DFT results

MgSiAs2 in No. 33 by PBEsol => lowest optical phonon at the zone centre (negative if imaginary) 56.16 cm⁻¹, mean electronic relative permittivity 10.14, long-wavelength refractive index (mean over directions) 3.184
MgZn2S3 in No. 156, +0.5% biaxial strain in the (0001) plane by HSE06 => computed smallest direct gap 3.401 eV